Compound  Space group  Method  Atomic volume [Å³/atom]
YGaInN3  Cm  PET-OMAD-S (machine-learned potential)  14.7